DFT results

Zr2CrPd9 intermetallic (P4/mmm) by r2SCAN -> average net Bader charge per Zr atom 1.81 e, average net Bader charge per Cr atom 0.96 e, average net Bader charge per Pd atom -0.51 e
CaAgScTe3 (P21/m) by r²SCAN+rVV10 -> Ag 4d electron count per atom (filled states) 9.9, band center ε_4d − E_VBM of occupied Ag states -4.73 eV, Sc 3d electron count per atom (filled states) 1.7, band center ε_3d − E_VBM of occupied Sc states -2.50 eV, Te 5s electron count per atom (filled states) 1.8, band center ε_5s − E_VBM of occupied Te states -11.15 eV
(NH4)2Cu2P6O18·8H2O (P-1) by r²SCAN+U+rVV10 -> N 2p electron count per atom (filled states) 4.2, band center ε_2p − E_VBM of occupied N states -6.78 eV, H 1s electron count per atom (filled states) 0.4, band center ε_1s − E_VBM of occupied H states -7.13 eV, Cu 3d electron count per atom (filled states) 9.1, band center ε_3d − E_VBM of occupied Cu states -2.91 eV
BrO5Rb11 (C2/m) by r²SCAN+rVV10 -> average volume per atom 27.8 Å³/atom
K4Cd2PbSn (Amm2) by r2SCAN -> average net Bader charge per K atom 0.73 e, average net Bader charge per Cd atom -0.30 e, average net Bader charge per Pb atom -1.15 e, average net Bader charge per Sn atom -1.16 e
tetragonal calcium manganese oxide by r²SCAN+U -> E(VB) − E(VB−1) in the spin channel of the valence-band maximum 0.00 eV
francium calcium bromide FrCaBr3 (Pm-3m) by r²SCAN+rVV10 -> energy separation between the two highest valence bands 0.00 eV
hafnium cobalt silicide Hf4Co7Si6 (Im-3m) by r2SCAN -> small-sphere absorption in water over the 400–700 nm range 12 μm²/μm³, small-sphere absorption in water over the 700–1350 nm range 2.1 μm²/μm³